Calculated properties

With RPBE ΔSCF on r2SCAN+rVV10 geometries, we obtain for a surface Ti atom (bonded to 5 N, and to In of the adsorbate; 0.1 Å below the adsorbate-free surface's top heavy atom) beside the adsorbed product of the step InMe3 → InMe2* + Me* on pristine TiN(100) (coverage 0.86 per nm²) (remark: its lab check passed, but had no case like this; the product may have lower forms) a core-level Ti 2p3/2 binding-energy shift (relative to the substrate's own line) of -0.03 eV.